DFT results

BaCuBi [P6₃/mmc], r2SCAN-relaxed structure by DFT (PBEsol) (remark: without dispersion, so weakly bound layers or chains may lie too far apart; its Fermi surface is small, so slight doping could change this greatly; it has a gap, or nearly one, in some functional, so may be no metal) -> product ρλ of resistivity and mean free path (constant mean free path, along a) 216 ×10⁻¹⁶ Ω m², product ρλ of resistivity and mean free path (constant mean free path, along c) 478 ×10⁻¹⁶ Ω m², product ρλ of resistivity and mean free path (constant mean free path, from the conductivity's mean over directions) 264 ×10⁻¹⁶ Ω m²
CeCo4B4-type LuRh₄B₄, r2SCAN-relaxed structure by DFT (PBEsol) -> product ρλ of resistivity and mean free path (constant mean free path, along a) 12.7 ×10⁻¹⁶ Ω m², product ρλ of resistivity and mean free path (constant mean free path, along c) 15.6 ×10⁻¹⁶ Ω m², product ρλ of resistivity and mean free path (constant mean free path, from the conductivity's mean over directions) 13.6 ×10⁻¹⁶ Ω m²
WAl4 [Cm], r2SCAN structure, axes c < a < b by DFT (PBEsol) -> product ρλ of resistivity and mean free path (constant mean free path, from the conductivity's mean over directions) 34.3 ×10⁻¹⁶ Ω m²
La₂Ni₂In [P4/mbm], r2SCAN-relaxed structure by r2SCAN meta-GGA -> product ρλ of resistivity and mean free path (constant mean free path, along a) 17.4 ×10⁻¹⁶ Ω m², product ρλ of resistivity and mean free path (constant mean free path, along c) 13.2 ×10⁻¹⁶ Ω m², product ρλ of resistivity and mean free path (constant mean free path, from the conductivity's mean over directions) 15.8 ×10⁻¹⁶ Ω m²
MgIn₃ [Pm3̄m] by r²SCAN + SOC (remark: not checked against measurements) -> product ρλ of resistivity and mean free path (constant mean free path) 9.81 ×10⁻¹⁶ Ω m²
YIrGe [Pnma], r²SCAN geometry, b < a < c setting by HSE06 hybrid DFT -> product ρλ of resistivity and mean free path (constant mean free path, along a) 51.7 ×10⁻¹⁶ Ω m², product ρλ of resistivity and mean free path (constant mean free path, along b) 30.1 ×10⁻¹⁶ Ω m², product ρλ of resistivity and mean free path (constant mean free path, along c) 38.1 ×10⁻¹⁶ Ω m², product ρλ of resistivity and mean free path (constant mean free path, from the conductivity's mean over directions) 38.1 ×10⁻¹⁶ Ω m²
cubic Laves phase YNi₂, r2SCAN-relaxed structure by LAK -> product ρλ of resistivity and mean free path (constant mean free path) 22.1 ×10⁻¹⁶ Ω m²
Au₂InGa₂ [P6₃/mmc] by r2SCAN meta-GGA (remark: not checked against measurements) -> product ρλ of resistivity and mean free path (constant mean free path, along a) 10.4 ×10⁻¹⁶ Ω m², product ρλ of resistivity and mean free path (constant mean free path, along c) 19.5 ×10⁻¹⁶ Ω m², product ρλ of resistivity and mean free path (constant mean free path, averaged over directions) 12.3 ×10⁻¹⁶ Ω m²
LaPt₂B [P6₂22], r2SCAN-relaxed structure by r²SCAN + SOC -> product ρλ of resistivity and mean free path (constant mean free path, along a) 39.8 ×10⁻¹⁶ Ω m², product ρλ of resistivity and mean free path (constant mean free path, along c) 25.5 ×10⁻¹⁶ Ω m², product ρλ of resistivity and mean free path (constant mean free path, from the conductivity's mean over directions) 33.5 ×10⁻¹⁶ Ω m²
Ca2Pd2Ge [Fdd2], r2SCAN structure, axes c < a < b by r2SCAN meta-GGA -> product ρλ of resistivity and mean free path (constant mean free path, along a) 49.1 ×10⁻¹⁶ Ω m², product ρλ of resistivity and mean free path (constant mean free path, along b) 38.8 ×10⁻¹⁶ Ω m², product ρλ of resistivity and mean free path (constant mean free path, along c) 139 ×10⁻¹⁶ Ω m², product ρλ of resistivity and mean free path (constant mean free path, from the conductivity's mean over directions) 56.3 ×10⁻¹⁶ Ω m²
MgIn [P4/mmm] by r2SCAN meta-GGA (remark: not checked against measurements) -> product ρλ of resistivity and mean free path (constant mean free path, along a) 7.77 ×10⁻¹⁶ Ω m², product ρλ of resistivity and mean free path (constant mean free path, along c) 8.74 ×10⁻¹⁶ Ω m², product ρλ of resistivity and mean free path (constant mean free path, averaged over directions) 8.07 ×10⁻¹⁶ Ω m²
B2 ScAg by HSE06 hybrid DFT (remark: not checked against measurements) -> product ρλ of resistivity and mean free path (constant mean free path) 9.40 ×10⁻¹⁶ Ω m²
Ta6S [P-1], r2SCAN structure, axes a < c < b by DFT (PBEsol) -> product ρλ of resistivity and mean free path (constant mean free path, from the conductivity's mean over directions) 28.6 ×10⁻¹⁶ Ω m²
NiB [Cmcm], geometry optimized at the r²SCAN level, axis convention a < c < b by r2SCAN meta-GGA -> product ρλ of resistivity and mean free path (constant mean free path, along a) 14.4 ×10⁻¹⁶ Ω m², product ρλ of resistivity and mean free path (constant mean free path, along b) 10.9 ×10⁻¹⁶ Ω m², product ρλ of resistivity and mean free path (constant mean free path, along c) 8.67 ×10⁻¹⁶ Ω m², product ρλ of resistivity and mean free path (constant mean free path, from the conductivity's mean over directions) 10.8 ×10⁻¹⁶ Ω m²
La₂RhSi₃ [P6/mmm], r2SCAN-relaxed structure by DFT (PBEsol) -> product ρλ of resistivity and mean free path (constant mean free path, along a) 33.4 ×10⁻¹⁶ Ω m², product ρλ of resistivity and mean free path (constant mean free path, along c) 25.1 ×10⁻¹⁶ Ω m², product ρλ of resistivity and mean free path (constant mean free path, from the conductivity's mean over directions) 30.1 ×10⁻¹⁶ Ω m²
RbGa₇ [R3̄m], r2SCAN-relaxed structure by r2SCAN meta-GGA -> product ρλ of resistivity and mean free path (constant mean free path, along a) 35.5 ×10⁻¹⁶ Ω m², product ρλ of resistivity and mean free path (constant mean free path, along c) 237 ×10⁻¹⁶ Ω m², product ρλ of resistivity and mean free path (constant mean free path, from the conductivity's mean over directions) 49.5 ×10⁻¹⁶ Ω m²